Computed values

[r2SCAN] ScAl3N4 [P3m1], -0.5% biaxial strain in the (0001) plane: theoretical direct band gap = 3.359 eV